DFT (r2SCAN) gives Zn$_4$(NH$_2$)(OH)$_2$F$_5$(101) (Pm, no. 6) a surface formation energy of 0.36 J/m2.
DFT (r2SCAN) predicts that VRu$_2$Ir(001) (Cmcm, no. 63) has a surface formation energy of 2.48 J/m2.
r2SCAN+rVV10 gives CdBe$_2$S$_3$(110) (Cmc2$_1$, no. 36) a surface formation energy of 0.68 J/m2.
DFT (r2SCAN) predicts that AgCu$_2$VO$_4$(31$\bar{2}$) (C2/c, no. 15) has a surface formation energy of 0.54 J/m2.
DFT (r2SCAN) gives BaCuGa(210) (Pnma, no. 62) a surface formation energy of 0.61 J/m2.
r2SCAN+rVV10 gives Mg$_3$N$_6$Te$_2$(10$\bar{1}$) (C2/m, no. 12) a surface formation energy of 1.33 J/m2.
DFT (r2SCAN) predicts that the (210) surface of ScIn3(PO4)4 (P-4m2) has a surface formation energy of 0.90 J/m2.
r2SCAN+rVV10 predicts that Li$_3$InSe$_2$Cl$_2$(113) (P$\bar{4}$m2, no. 115) has a surface formation energy of 0.46 J/m2.
DFT (r2SCAN) gives Li$_2$CaGeO$_4$(100) (I$\bar{4}$2m, no. 121) a surface formation energy of 1.15 J/m2.
DFT (r2SCAN) gives PdPtIn$_2$(11$\bar{2}$0) (P$\bar{3}$m1, no. 164) a surface formation energy of 1.06 J/m2.
DFT (r2SCAN) predicts that the (101) surface of La2Au5Ge3 (Ibam) has a surface formation energy of 0.89 J/m2.
r2SCAN+rVV10 predicts that In$_2$SiTe(110) (I$\bar{4}$2d, no. 122) has a surface formation energy of 0.64 J/m2.
DFT (r2SCAN) predicts that the (210) surface of Sr8O7 (Fm-3m) has a surface formation energy of 0.75 J/m2.
DFT (r2SCAN) predicts that the (001) surface of La2CoO4 (I4/mmm) has a surface formation energy of 1.01 J/m2.
DFT (r2SCAN) predicts that Ti$_3$TaN$_2$(101) (Cmcm, no. 63) has a surface formation energy of 2.47 J/m2.
DFT (r2SCAN) gives Ti$_9$Nb$_9$Zn$_{17}$Ga$_{37}$(121) (Immm, no. 71) a surface formation energy of 1.27 J/m2.
r2SCAN+U+rVV10 predicts that Cu$_3$O$_4$(100) (C2/m, no. 12) has a surface formation energy of 0.82 J/m2.
DFT (r2SCAN) predicts that SnGe$_4$Si$_3$(211) (P$\bar{4}$3m, no. 215) has a surface formation energy of 1.15 J/m2.
r2SCAN+rVV10 gives NaPb$_2$BiS$_4$(10$\bar{2}$) (P2/m, no. 10) a surface formation energy of 0.47 J/m2.
DFT (r2SCAN) predicts that Lu$_2$Mg$_3$Pb$_3$(30$\bar{3}$4) (P6$_3$/mcm, no. 193) has a surface formation energy of 0.77 J/m2.
r2SCAN+rVV10 gives the (001) surface of LiCuZnSnS4 (I-4) (remark: may be polar) a surface formation energy of 1.27 J/m2.
DFT (r2SCAN) gives TmTiGe(001) (P4/nmm, no. 129) a surface formation energy of 0.91 J/m2.
DFT (r2SCAN) gives Ti$_4$CuAu$_3$(100) (Pmm2, no. 25) a surface formation energy of 1.74 J/m2.
DFT (r2SCAN) gives LuPtAs(0001) (P$\bar{6}$m2, no. 187) a surface formation energy of 1.32 J/m2.
DFT (r2SCAN) predicts that Na$_6$WN$_4$(101) (P4$_2$/nmc, no. 137) has a surface formation energy of 0.68 J/m2.
r2SCAN+rVV10 gives the (100) surface of Mg2Cd5Zn2S9 (C2) a surface formation energy of 0.66 J/m2.
DFT (r2SCAN) gives Na$_4$LiCu$_5$O$_6$F$_2$(001) (P2$_1$/m, no. 11) a surface formation energy of 0.30 J/m2.
DFT (r2SCAN) predicts that the (112) surface of Ag15Sn2P15N32 (I-4) (remark: perhaps lowered by a distortion) has a surface formation energy of 1.39 J/m2.
r2SCAN+U predicts that Na$_2$CrO$_4$(02$\bar{2}$1) (R$\bar{3}$, no. 148) (spin-paired calculation) has a surface formation energy of 0.40 J/m2.
DFT (r2SCAN) predicts that Ta$_2$NbW$_5$Os(60$\bar{1}$) (C2/m, no. 12) has a surface formation energy of 3.26 J/m2.
r2SCAN+rVV10 gives the (11-20) surface of 3R-NbS2 (R3m) a surface formation energy of 1.41 J/m2.
r2SCAN+rVV10 predicts that chalcopyrite ZnSnAs$_2$(101) (I$\bar{4}$2d, no. 122) (remark: may be polar) has a surface formation energy of 0.93 J/m2.